First-principles data

| compound | symmetry | case | functional | result |
|---|---|---|---|---|
| CaMg2ZnBi2N6 | P1, no. 1 | - | PET-OMAD-S (machine-learned potential) | shear modulus (Hill average) 42.22 GPa; Young's modulus (Hill average) 111.5 GPa; highest zone-centre vibration of the computed cell 653.1 cm⁻¹; energy of mixing from CaMg3Bi2N6 and CaZn3Bi2N6 in the P1 structure 4.924 meV/atom; Poisson's ratio (Hill average) 0.321; longitudinal speed of sound in a polycrystal 5.154 km/s |
| scandium bismuth selenide (Sc2BiSe) | R-3m, no. 166 | - | PET-MAD-S 1.6 (machine-learned potential) | shear modulus (Hill average) 38.40 GPa; Young's modulus (Hill average) 95.76 GPa; elastic constant C11 108.3 GPa; elastic constant C12 29.86 GPa; elastic constant C13 47.50 GPa; elastic constant C33 102.2 GPa |
| beryllium copper tin arsenide (BeCuSn2As4) | I-42m, no. 121 | - | MACE-MPA-0 (machine-learned potential) | shear modulus (Hill average) 27.22 GPa; Young's modulus (Hill average) 71.19 GPa; elastic constant C11 85.08 GPa; elastic constant C12 52.86 GPa; elastic constant C13 48.35 GPa; elastic constant C33 86.00 GPa |
| half-Heusler TiPdSn | F-43m, no. 216 | - | PET-OMAD-S (machine-learned potential) | shear modulus (Hill average) 47.24 GPa; Young's modulus (Hill average) 126.5 GPa; elastic constant C11 182.1 GPa; elastic constant C12 104.5 GPa; elastic constant C44 53.90 GPa; Poisson's ratio (Hill average) 0.338 |
| V-W compound VW3 | Immm, no. 71 | - | MACE-MPA-0 (machine-learned potential) | shear modulus (Hill average) 120.8 GPa; Young's modulus (Hill average) 323.4 GPa; energy relative to the Fm-3m structure 3.45 meV/atom; Poisson's ratio (Hill average) 0.338; longitudinal speed of sound in a polycrystal 5.538 km/s; transverse speed of sound in a polycrystal 2.738 km/s |
| Cu2HgIn2Se4S | Cm, no. 8 | - | DFT-PBEsol | shear modulus (Hill average) 21.06 GPa; Young's modulus (Hill average) 56.75 GPa; highest zone-centre vibration of the computed cell 291.9 cm⁻¹; energy of mixing from Cu2HgIn2S5 and Cu2HgIn2Se5 in the Cm structure -0.641 meV/atom; Poisson's ratio (Hill average) 0.347; longitudinal speed of sound in a polycrystal 3.808 km/s |
| Rh-Ga compound Rh7Ga | Fm-3m, no. 225 | - | PET-OMat-S (machine-learned potential) | shear modulus (Hill average) 118.8 GPa; Young's modulus (Hill average) 303.7 GPa; elastic constant C11 337.3 GPa; elastic constant C12 173.0 GPa; elastic constant C44 152.2 GPa; Poisson's ratio (Hill average) 0.278 |
| ordered ZnSe0.125Te0.875 | P3m1, no. 156 | - | DFT-PBEsol | shear modulus (Hill average) 23.91 GPa; Young's modulus (Hill average) 62.10 GPa; elastic constant C11 85.29 GPa; elastic constant C12 38.02 GPa; elastic constant C13 28.38 GPa |
| BaTeO3 | P21/m | - | DFT-PBEsol | shear modulus (Hill average) 22.79 GPa; Young's modulus (Hill average) 59.26 GPa; Poisson's ratio (Hill average) 0.300; longitudinal speed of sound in a polycrystal 3.732 km/s; transverse speed of sound in a polycrystal 1.994 km/s |
| molybdenum arsenide (MoAs2) | C2/m, no. 12 | relaxed from C2 | PET-OMAD-S (machine-learned potential) | shear modulus (Hill average) 83.85 GPa; Young's modulus (Hill average) 210.7 GPa; energy relative to the C2/m structure 0.00 meV/atom; Poisson's ratio (Hill average) 0.256; longitudinal speed of sound in a polycrystal 5.578 km/s; transverse speed of sound in a polycrystal 3.193 km/s |
| CaHe2TiF6 | Fm-3m | - | PET-MAD-S 1.6 (machine-learned potential) | shear modulus (Hill average) 25.83 GPa; Young's modulus (Hill average) 67.14 GPa; elastic constant C11 147.8 GPa; elastic constant C12 9.93 GPa; elastic constant C44 11.47 GPa; Poisson's ratio (Hill average) 0.300 |
| calcium cadmium silicide (CaCdSi) | P4/nmm, no. 129 | - | PET-OMAD-S (machine-learned potential) | shear modulus (Hill average) 34.59 GPa; Young's modulus (Hill average) 85.95 GPa; elastic constant C11 104.0 GPa; elastic constant C12 21.05 GPa; elastic constant C13 37.26 GPa; elastic constant C33 102.6 GPa |
| Sc2GeS4 | R-3m, no. 166 | - | PET-OMat-S+D3(BJ) (machine-learned potential) | shear modulus (Hill average) 13.21 GPa; Young's modulus (Hill average) 35.12 GPa; elastic constant C11 88.26 GPa; elastic constant C12 36.44 GPa; elastic constant C13 11.58 GPa; elastic constant C33 42.84 GPa |
| Pd2CuAl3 | P4/mmm | - | PET-OMat-S (machine-learned potential) | shear modulus (Hill average) 45.60 GPa; Young's modulus (Hill average) 123.1 GPa; elastic constant C11 158.8 GPa; elastic constant C12 127.6 GPa; elastic constant C13 116.8 GPa; elastic constant C33 185.7 GPa |
| zinc tungsten nitride (Zn3WN4) | I-42m, no. 121 | - | PET-OMat-S (machine-learned potential) | shear modulus (Hill average) 61.97 GPa; Young's modulus (Hill average) 161.6 GPa; elastic constant C11 194.1 GPa; elastic constant C12 107.5 GPa; elastic constant C13 111.1 GPa; elastic constant C33 189.9 GPa |
| Mg2SnGeP4 | I-4, no. 82 | - | PET-OMAD-S (machine-learned potential) | shear modulus (Hill average) 26.71 GPa; Young's modulus (Hill average) 70.13 GPa; elastic constant C11 87.91 GPa; elastic constant C12 50.42 GPa; elastic constant C13 51.23 GPa; elastic constant C33 80.59 GPa |